Computed values

[RPBE on r2SCAN+rVV10 geometries] orthorhombic (Pca2_1) Hf0.5Zr0.5O2(001) ferroelectric capacitor with Ti-terminated TiN(111) electrodes at zero bias, N = 8 cation planes, ordered alloy, strained rock-salt TiN fitted to the film, atomically sharp single-domain model, polarization referenced to cubic fluorite, W replacing the electrode metal in the plane touching the top interface, polarization directed away from the top interface (remark: not checked against measurements; the film became distorted at an interface): normal component of the electric field within the film (negative if directed against the polarisation) = -4.9 MV/cm
[PBEsol on r2SCAN geometries] Zr (P63/mmc), La migration by the vacancy mechanism, on Zr's site, paired with a vacancy of Zr (remark: not checked against measurements): activation energy for migration in three dimensions = 0.80 eV, energy of the highest solute–vacancy exchange transition state above the lowest-energy solute–vacancy pair = 0.83 eV, solute–vacancy binding energy (positive = attractive) = 0.47 eV
[RPBE on rescaled rev-vdW-DF2 geometries] single substitutional Pd impurity in the surface plane of Rh(100) (remark: the same calculation in rev-vdW-DF2 missed its lab check on pure metals): substitutional energy of Pd at the Rh site (μ_Pd and μ_Rh from the pure solids) = -0.29 eV, ΔE_seg (this site minus the equivalent site at 3.7 Å depth) = -0.57 eV
[HSE06 hybrid DFT] ZB GaAs, O replacing As next to Si replacing Ga (OAs–SiGa), charge-state-specific ground-state geometry: ΔV_rel (q = +2, EF = EV) = -1.8 Å³, relaxation volume of the defect with charge +2, electron chemical potential at the CBM = 36.0 Å³, minimum dE_f/dε over defect orientations for biaxial tensile strain in the (001) plane, q = +2, EF at the VBM = -25 meV/%, biaxial strain coefficient of the defect formation energy ((001) plane, tensile positive), highest value over all orientations, charge state +2, Fermi energy at the valence-band edge = 77 meV/%, lowest slope of formation energy vs. tensile strain among defect orientations, uniaxial stress along [110], charge +2, Fermi level at the valence band maximum = -24 meV/%, strain coefficient of the formation energy (tension positive) for uniaxial loading along [110] with free lateral relaxation, most positive over orientations, charge +2, Fermi level at EV = 90 meV/%
[rev-vdW-DF2] Langmuir–Hinshelwood step SiH4* + Br* → SiH3* + HBr* on the (321) surface of Mo precovered with 6.3 Br per nm², slab cell with a surface area of 1.11 nm² (remark: not checked against measurements; the layer rearranges into a higher form than its reference, and a lower one may exist; an adsorbed state may be short-lived; it may split as it lands): reaction energy with each species adsorbed separately = 0.62 eV
[r2SCAN on HSE06 geometries] diamond cubic Si (Fd-3m), interstitial Be, charge +1, spin 1/2, about D3d symmetry, nucleus: Si with 4 Si at 2.35 to 2.37 Å, 4.47 Å from the atom with the most spin, mean of 6 alike (remark: the isotropic part lacks core polarization): A_iso(²⁹Si) = -20.3 MHz, axial component b of the ²⁹Si hyperfine tensor (A∥ = a + 2b) = 0.45 MHz
[binary-encounter-Bethe (BEB) theory on Hartree-Fock orbitals with an ωB97M-V threshold] gaseous Rh(acac)(chd), name: (acetylacetonato)(1,3-cyclohexadiene)rhodium (remark: not checked against measurements): total ionization cross section at an incident electron energy of 8 eV = 0.127 Å²
[r2SCAN molecular dynamics] clean Ru(0001) surface, one impact of a neutral 5 eV Cl atom, impact along the surface normal, target point offset 0.1 Å from the highest Ru, initial lateral distances 0.10 Å to top Ru and 1.48 Å to subsurface Ru (2.0 Å deep), substrate temperature 0 K, depths referenced to the highest host atom, positive inward (remark: one trajectory, not a mean): ΔE_pot(t = 75.5 fs) = 0.81 eV, ΔE_pot(t = 101.3 fs) = 2.34 eV, ΔE_pot(t = 181.7 fs) = 1.98 eV, ΔE_pot(t = 262.1 fs) = 0.86 eV, ΔE_pot(t = 334.1 fs) = -0.77 eV, ΔE_pot(t = 392.2 fs) = -1.18 eV
[rev-vdW-DF2] bare AlN(10-10), band of the symmetric N-C stretch of CH3 bonded to N (the higher in wavenumber of 2 such; 3 modes per cell) at the reacting site after the step Hf(NMe2)4 → Hf(NMe2)3* + NMe2*, 0.9 nm² cell (remark: the product may have lower forms): mean bond length ⟨r⟩ of the stretching bonds = 1.462 angstrom
[optB88-vdW//rev-vdW-DF2] Ir(MeCp)(cod) adsorbed on Ir(211) precovered with 5.5 H per nm², 1.82 nm² cell, cod: 1,5-cyclooctadiene (remark: the same calculation in rev-vdW-DF2 missed its lab check on clean surfaces; an adsorbate's ring lies on the surface, and has nearly left its metal; it binds differently on the clean surface): change in adsorbate binding energy from the clean surface (positive = weakened, negative = strengthened) = 1.22 eV
[r2SCAN ΔSCF on r2SCAN+rVV10 geometries] hydroxyl-terminated wurtzite ZnO(0001) with bridging OH at a surface density of 5.6 nm⁻², surface Zn atom (bonded to 3 O, and to N of the adsorbate; 1.0 Å below the adsorbate-free surface's top heavy atom) beside intact adsorbed HfCp(NMe2)3, adsorbed at a surface density of 0.92 × 10¹⁴ per cm² (remark: its lab check passed, but had no case like this; the slab has an unscreened polarization field; partly dissociated, with a bond stretched by over 18%; the slab's own field lowers the top's lines by roughly 0.2 eV against the substrate's; its calibration, in a metal, may not carry over; a bond of the surface opens; less sure, as electrons probably drifted into a level that the hole pulls down): EB(Zn 2p3/2) (adsorbate-free surface E_vac = 0, calibrated to one experimental line) = 1024.13 eV
[r2SCAN+rVV10] TiN(111), with a full layer of NH in the places of the next N, C atom (bonded to O and 2 C, and to Ti of the surface) of intact adsorbed hexafluoroacetylacetone (enol), coverage 1.08 per nm² (remark: an idealized termination; a bond of the surface opens): length of the C–O bond = 1.39 angstrom, minimum bond distance r_min(C–C) = 1.45 angstrom, C-C bond length (max) = 1.49 angstrom, adsorbate–surface C–Ti bond length = 2.10 angstrom, height along the surface normal, measured from the adsorbate-free slab's topmost heavy atom = 2.8 angstrom
[r2SCAN + one-dimensional multiphonon theory with HSE06 coupling] anatase TiO2 (I41/amd), Mg replacing Ti (MgTi), μ_tot(q = -1) = 1 μB, μ_tot(q = -2) = 0 μB (remark: one charge is never the lowest (negative U); other routes probably dominate; such values missed their lab check badly, and real capture can be far faster): σn(T = 300 K) for direct multiphonon capture of an electron at a defect of charge -1 = 3.1e-21 cm²
[HSE06 hybrid DFT] baddeleyite (ZrO2), Nb replacing Zr next to the O vacancy (NbZr–VO), charge -1, spin 1, on the O site with 4 Zr at a mean 2.21 Å, about C1 symmetry, nucleus: Zr with 6 O at 2.08 to 2.20 Å, 3.31 Å from the atom with the most spin (remark: not checked against measurements): e²qQ/h (⁹¹Zr) = -37.9 MHz, EFG asymmetry parameter η = 0.69
[PBEsol ΔSCF on r2SCAN geometries] monoclinic HfO2 (P21/c), Cd replacing Hf (CdHf), charge 0, atom: O with 1 O at 1.49 Å and 3 Hf at 2.21 to 2.27 Å, 4.5 Å from the defect (remark: such values missed their lab check; less sure, as charge may have moved towards the hole): O 1s core-level shift relative to the same site in the perfect crystal = 2.81 eV, O 1s BE shift referenced to the mean over O sites in the pristine host = 2.58 eV
[RPBE//rev-vdW-DF2] reaction Ni(EtCp)2* → Ni(cyclo[C(CHCH3)CHCHCHCH])(EtCp)* + H* on Ni/Si-terminated NiSi(111) precovered with 1.3 (EtCp) per nm², slab cell with a surface area of 1.54 nm² (remark: the clean surface's cell may differ in width): ΔETS relative to the clean surface (gas-phase reference for both) = 0.31 eV